Task: estimate the PBE result for CuNiSb₂ in P-3m1.
Answer: density ρ 8.08 g/cc, energy relative to the most stable decomposition products 5 meV per atom, cohesive energy 3.56 eV per atom and electronic DOS g(EF) 0.39 per eV per atom

Task: estimate the r²SCAN result for As₂K₂Pd in Cmcm.
Answer: density ρ 3.94 g/cc, energy relative to the most stable decomposition products -75 meV per atom and cohesive energy 2.94 eV per atom

Q: What does r2SCAN+rVV10 give for LaPt₄Rb in Pmma?
A: The density ρ is 13.82 g/cc, the energy relative to the most stable decomposition products is 18 meV per atom, the cohesive energy is 5.65 eV per atom and the electronic DOS g(EF) is 0.43 per eV per atom.

Task: estimate the r2SCAN+rVV10 result for hexahydroborite (Ca[B(OH)₄]₂·2H₂O).
Answer: density ρ 2.00 g/cc, energy relative to the most stable decomposition products 3 meV per atom and cohesive energy 4.47 eV per atom
In the lab, Ca[B(OH)4]2·2H2O (P2/c) shows a density of 1.88 g/cm³ (hexahydroborite).

Task: estimate the r²SCAN result for Al₄Pa in Cmmm.
Answer: density ρ 5.94 g/cc, energy relative to the most stable decomposition products 59 meV per atom, cohesive energy 4.32 eV per atom and electronic DOS g(EF) 0.95 per eV per atom

Q: What does PBE give for lutetium monosilicide (LuSi) in Pnma?
A: The density ρ is 8.42 g/cc, the energy relative to the most stable decomposition products is -75 meV per atom, the cohesive energy is 5.16 eV per atom and the electronic DOS g(EF) is 0.42 per eV per atom.
Measurements on LuSi (Cmcm) find a density of 8.461 g/cm³ (X-ray).

Q: What does r2SCAN+rVV10 give for polonium(IV) oxide (PoO₂) in Fm-3m?
A: The density ρ is 9.95 g/cc, the energy relative to the most stable decomposition products is 55 meV per atom and the cohesive energy is 3.82 eV per atom.
Experiment gives it a density of 8.9 g/cm³ (cubic, 298 K).

Q: What does r2SCAN+U give for Ba₂CaCrO₆ in Fm-3m?
A: The density ρ is 5.56 g/cc and the energy relative to the most stable decomposition products is 98 meV per atom.

Task: estimate the r2SCAN+rVV10 result for AuLiO₂ in I4₁22.
Answer: density ρ 8.47 g/cc and cohesive energy 3.81 eV per atom

Task: estimate the PBE result for thorium diboride (ThB₂) in P6/mmm.
Answer: density ρ 10.38 g/cc, energy relative to the most stable decomposition products 61 meV per atom, cohesive energy 6.72 eV per atom and electronic DOS g(EF) 0.28 per eV per atom

Task: estimate the r²SCAN result for PbLu3V4O16 in I-42d.
Answer: density ρ 6.32 g/cc and cohesive energy 6.23 eV per atom

Task: estimate the PBE result for Pd₃Sr in Pm-3m.
Answer: density ρ 8.82 g/cc, cohesive energy 3.54 eV per atom and electronic DOS g(EF) 0.81 per eV per atom